We ran r2SCAN meta-GGA on trigonal In<sub>2</sub>GaSb<sub>3</sub> (space group #156) and found that its crystallographic density D<sub>x</sub> is 5.550 g/cm³, its ⟨d<sub>NN</sub>⟩ is 2.748 angstrom, its a is 4.542 angstrom, its c is 22.26 angstrom and its average Sb-site bond length (4 nearest neighbors) is 2.783 angstrom. We ran DFT (PBEsol) on hexagonal RhAl<sub>6</sub>Ge<sub>2</sub> (space group #189) and found that its crystallographic density D<sub>x</sub> is 4.637 g/cm³, its ⟨d<sub>NN</sub>⟩ is 2.545 angstrom, its a is 6.715 angstrom, its c is 3.761 angstrom and its average Rh-site bond length (9 nearest neighbors) is 2.538 angstrom. When BiNbO4 (space group I41/amd) is calculated with HSE06 hybrid DFT, the crystallographic density D<sub>x</sub> is 6.492 g/cm³, the ⟨d<sub>NN</sub>⟩ is 1.926 angstrom, the a is 7.434 angstrom, the c is 6.774 angstrom and the average Nb-site bond length (4 nearest neighbors) is 1.837 angstrom. In experiments on BiNbO4 (phase not stated), the density is 7.297 g/cm³ (from XRD lattice parameters). We ran HSE06+D3 on Se (space group Cmme) and found that its crystallographic density D<sub>x</sub> is 4.176 g/cm³, its ⟨d<sub>NN</sub>⟩ is 2.145 angstrom, its a is 4.185 angstrom, its lattice parameter b is 10.53 angstrom, its c is 5.701 angstrom and its average first-shell bond length around the Se site is 2.145 angstrom. When Se (hexagonal, P3121) is measured, the density is 4.8 g/cm³ (300 K).